Compound	Space group	Theory	Principal EFG component Vzz at the Ba site [×10²¹ V/m²]	EFG asymmetry parameter η at the Ba site	Ba quadrupolar coupling constant CQ (absolute value) [MHz]	Frequency of the uppermost Ba NQR line [MHz]	Principal EFG component Vzz at the As site [×10²¹ V/m²]	EFG asymmetry parameter η at the As site
tetragonal Ag8As4Ba	I4/m	r2SCAN meta-GGA	-0.22	0.00	1.26	0.632	-5.68	0.27